PBEsol + non-self-consistent spin-orbit coupling on rescaled r2SCAN geometries predicts that a freestanding 0.87 nm (110) film of Al₃Ru₂ (space group I4/mmm, No. 139) (4 atomic layers) has a density of states at the Fermi level of 0.459 states/(eV atom).
rev-vdW-DF2 predicts that the surface reaction Ni(tmeda)Cl₂(a) + Al(CH₃)₃(a) → Ni(tmeda)Cl(a) + Al(CH₃)₃Cl(a) on a slab of Al-terminated NiAl(100) (tmeda: tetramethylethylenediamine) (remark: this method puts whole depositions too far uphill; a bond is so stretched that an adsorbate may be little more than its pieces) has a reaction energy at infinite separation of the adsorbed species of -0.10 eV.